Calculated properties

PBE+U run on NaFe2OF5 in Imm2 finished: calculated minimum direct energy gap = 2.68 eV
HSEsol run on Cs3TlAt2I2 in Fm-3m finished: calculated minimum direct energy gap = 3.24 eV, calculated band-gap energy (incl. SOC) = 1.97 eV, density ρ = 5.87 g/cm^3, ΔE vs. competing phases = 33 meV atom⁻¹
DFT-PBE run on InSbO4 in P2/c finished: calculated minimum direct energy gap = 0.94 eV
DFT-HSE06 run on Ba3Ho2O6 in Cmcm (remark: 4f levels left out) finished: calculated minimum direct energy gap = 4.19 eV
DFT-HSE06 run on Sr4PCl5 in Immm finished: calculated minimum direct energy gap = 2.72 eV
DFT-HSE06 run on K2TlSb in Fm-3m finished: calculated minimum direct energy gap = 1.19 eV
DFT-HSE06 run on LiMnF4 in P21/c finished: calculated minimum direct energy gap = 4.24 eV
r²SCAN+rVV10 run on MgSnO2(OH)2 in P21/c finished: calculated minimum direct energy gap = 3.63 eV
DFT-HSE06 run on Mn2Br3Cl3 in R3 finished: calculated minimum direct energy gap = 1.03 eV
DFT-HSE06 run on Li7AsF4 in I4/mmm finished: calculated minimum direct energy gap = 2.85 eV
r²SCANh run on Cd3BeS4 in I-42m finished: calculated minimum direct energy gap = 2.75 eV, density ρ = 4.49 g/cm^3, ΔE vs. competing phases = 33 meV atom⁻¹
r²SCAN+rVV10 run on Cs4Au3I13 in Im-3 finished: calculated minimum direct energy gap = 0.40 eV